Calculated properties

Task: estimate the PBEsol result for CoAu7Si2 (space group I4/mmm) (remark: doubtful: two programs disagree under PBEsol).
Answer: DOS near E_F (about ±0.2 eV) 0.701 states/eV per atom

Task: estimate the PBEsol result for D022 VPt3 (space group I4/mmm).
Answer: DOS near E_F (about ±0.2 eV) 0.926 states/eV per atom, avg. Fermi velocity v_F 3.092 10⁵ m/s, spin polarisation of the electronic states near the Fermi level 26.90 % and max. atomic spin moment m_s 0.506 μB
In experiments on VPt3 (phase not stated), the ordered moment is 1 μB (for V, 1.7 K, atomically ordered).